Calculated properties

Nb at the Σ19 (116)[1-10] symmetric tilt grain boundary in bcc Mo, most stable site, one solute atom per 0.61 nm² | r2SCAN | shortest Nb-Mo distance from the solute 2.62 Å | Bader charge of the Nb solute 0.82 e | Voronoi volume of the Nb solute 20.2 Å³